Calculated properties

With r²SCAN+U and HSE06, we obtain for NiFeV4O12 (space group C2, No. 5) a highest polar longitudinal frequency of 1027 cm-1.

Calculations on conduction electrons in AgAsSe3F6 (space group C2/m, No. 12) with r²SCAN + SOC yield a highest power factor over relaxation time (300 K) of 6.3 ×10¹⁰ W/(m K² s), a highest power factor over relaxation time (600 K) of 10 ×10¹⁰ W/(m K² s) and a highest power factor over relaxation time (900 K) of 12 ×10¹⁰ W/(m K² s).

Calculations on conduction electrons in Bi2Te2Se (space group P2_1/m, No. 11) with r²SCAN + SOC (remark: The undoped crystal's own electrons and holes change the coefficient by 10 μV/K or more up to 10¹⁹ per cm³ at 300 K, up to 10²⁰ at 600 K and up to 10²⁰ at 900 K, and the second set's often at heavier doping and lower temperature too. Those values hang on the gap, and on giving electrons and holes the same relaxation time. r2SCAN usually makes a gap too narrow. HSE06 gives these bands a gap of 0.17 eV) yield a Seebeck coefficient at 300 K (doping 1e+18 per cm³) of -140 μV/K, a Seebeck coefficient at 300 K (doping 1e+19 per cm³) of -180 μV/K, a Seebeck coefficient at 300 K (doping 1e+20 per cm³) of -124 μV/K and a Seebeck coefficient at 300 K (doping 1e+21 per cm³) of -24 μV/K.

With DFT (r2SCAN), we obtain for PrCuS2 (space group P2_1/c, No. 14) a vibrational free energy (50 K) of 32 meV/atom, a vibrational free energy (100 K) of 28 meV/atom, a vibrational free energy (200 K) of 8 meV/atom, a vibrational free energy (298 K) of -22 meV/atom, a vibrational free energy (600 K) of -156 meV/atom and a vibrational free energy (1000 K) of -394 meV/atom.

Calculations on ordered Mg0.75Zn0.25Pd (space group I4/mmm, No. 139) with DFT (r2SCAN) yield a plasma energy of 6.8 eV, a root mean square Fermi speed of 1.09 ×10⁶ m/s, a states of both spins at Fermi level of 0.22 per eV per atom, an electron phonon coupling lambda of 0.15, a transport electron phonon coupling of 0.16 and a phonon energy below which half of the transport coupling lies of 13 meV.

With DFT (r2SCAN), we obtain for ZnInAlSe4 (space group I-4, No. 82) (remark: signs depend on the cell's orientation) a second-harmonic coefficient (d14) of -25.0 pm/V and a second-harmonic coefficient (d31) of 2.56 pm/V.

Calculations on holes in cadmium germanium diphosphide chalcopyrite with PBEsol on HSE06 bands + SOC yield a drift mobility at 300 K of 550 cm²/(V s), a weighted mobility at 300 K of 110 cm²/(V s), a diffusion coefficient at 300 K of 14 cm²/s, a momentum relaxation time at 300 K of 120 fs, an acoustic branches share of resistance to nearest 5 percent of 10 and a conductivity mass at 300 K of 0.37 m_e.

Calculations on CaMnO2 (space group Pmmn, No. 59) with r²SCAN+U yield a rms displacement along one axis at 0 K (Ca) of 0.044 Å, a rms displacement along one axis at 0 K (Mn) of 0.045 Å and a rms displacement along one axis at 0 K (O) of 0.058 Å.